compound  symmetry  system  functional  remark  isotropic ¹⁷O hyperfine coupling a [MHz]  axial ¹⁷O hyperfine coupling b (A∥ = a + 2b) [MHz]  quadrupole coupling eQVzz/h of ¹⁷O [MHz]  net spin on the atom (in its Voronoi cell) [electrons]
alpha-Al2O3  R-3c  C on Al's site next to Hf on Al's site, charge +1, spin 1/2, about C3 symmetry, nucleus: O with 2 Al at 1.77 to 1.80 Å and 1 Hf at 1.99 Å, 2.65 Å from the atom with the most spin, mean of 3 alike  PBEsol on HSE06 geometries  this charge is never the stable one  -5.81  -3.29  -2.80  0.023